At the DFT (r2SCAN) level, hexagonal Ni7Pd (P-6m2, #187) shows a mean ε2 over 800–2500 nm (interband only, no Drude term) of 37. According to DFT (r2SCAN), orthorhombic Ti2Pd2Au (Cmcm, #63) has a mean ε2 over 800–2500 nm (interband only, no Drude term) of 30. According to DFT (r2SCAN), Sc2RhGa (P4/mmm) has a mean ε2 over 800–2500 nm (interband only, no Drude term) of 28. At the r²SCAN+rVV10 level, Y4SnTe2Se (P2/m) shows a mean ε2 over 800–2500 nm (interband only, no Drude term) of 8.8. According to DFT (r2SCAN), monoclinic Mo2Ga3Al4 (C2/m, #12) has a mean ε2 over 800–2500 nm (interband only, no Drude term) of 18. At the DFT (r2SCAN) level, La2PdPt4Si3 (P-4m2) shows a mean ε2 over 800–2500 nm (interband only, no Drude term) of 29. At the r²SCAN+rVV10 level, monoclinic Y6Ge3TeSe2 (C2/m, #12) shows a mean ε2 over 800–2500 nm (interband only, no Drude term) of 13. According to DFT (r2SCAN), orthorhombic CaPtInSn (Cmc21, #36) has a mean ε2 over 800–2500 nm (interband only, no Drude term) of 27. At the r²SCAN+rVV10 level, orthorhombic Sr2Zn2Bi3 (Cmcm, #63) shows a mean ε2 over 800–2500 nm (interband only, no Drude term) of 15. At the DFT (r2SCAN) level, tetragonal Sc2AuSn (I4/mmm, #139) shows a mean ε2 over 800–2500 nm (interband only, no Drude term) of 23. According to DFT (r2SCAN), tetragonal NbGa2Al (I-4m2, #119) has a mean ε2 over 800–2500 nm (interband only, no Drude term) of 11. At the DFT (r2SCAN) level, monoclinic LaZn3Ga2 (C2/m, #12) shows a mean ε2 over 800–2500 nm (interband only, no Drude term) of 38. According to DFT (r2SCAN), cubic Sc2CuAg (Fm-3m, #225) has a mean ε2 over 800–2500 nm (interband only, no Drude term) of 18. According to DFT (r2SCAN), tetragonal Pd6AuGe (P4/mmm, #123) has a mean ε2 over 800–2500 nm (interband only, no Drude term) of 50. At the DFT (r2SCAN) level, orthorhombic ScRhIrGa (Pmmm, #47) shows a mean ε2 over 800–2500 nm (interband only, no Drude term) of 39. According to DFT (r2SCAN), orthorhombic Hf3AlO (Cmcm, #63) has a mean ε2 over 800–2500 nm (interband only, no Drude term) of 30.